Calculated properties

According to HSE06 ΔSCF on r²SCAN geometries, a Niᵢ-Se(Si) pair in elemental silicon (charge +2, atom: Ni with 5 Si at 2.31 to 2.42 Å and 1 Se at 2.33 Å, part of the defect) (remark: such values missed their lab check, which had only other elements; one k-point can split like atoms by about 0.3 eV) has a core-level Ni 2p binding-energy shift (relative to interstitial Ni at charge 0) of 0.85 eV.